Simulation summary

an O vacancy with added NH near the interface of amorphous La2O3 on amorphous SiO2, 1.8 Å into the amorphous La2O3 from interface 1 by r2SCAN (remark: one site in one model; the defect moves or rebonds away from this site; a lower structure may be missing; the passivant doesn't stay bonded at the defect; includes a wider rearrangement of the stack; an unsure charge correction; not checked against measurements) -> binding energy (positive if bound) relative to a free NH radical (charge +2 before and after) 2.32 eV, binding energy (positive if bound) relative to a free NH radical (Fermi level at the VBM of amorphous La2O3) 7.69 eV
V_O with NH added, near the amorphous Al2O3/amorphous SiO2 interface, z = 1.2 Å into amorphous Al2O3, with z = 0 at interface 1 by HISS (remark: one site in one model; not checked against measurements) -> binding energy (positive if bound) relative to a free NH radical (charge 0 before and after) 6.93 eV, binding energy (positive if bound) relative to a free NH radical (Fermi level at the CBM of amorphous Al2O3) 6.93 eV